DFT results

According to optB86b-vdW, LiYSn (space group P63mc) has a net magnetization of 0.0 μB/atom.
According to r2SCAN+rVV10, Cs2BaCl4 (space group I-42d) has a net magnetization of 0.0 μB/atom.
At the r2SCAN level, K5AuO2I2 (space group I4/mmm) shows a net magnetization of 0.0 μB/atom.
According to PBE, HfOS (space group R3m) has a net magnetization of 0.0 μB/atom.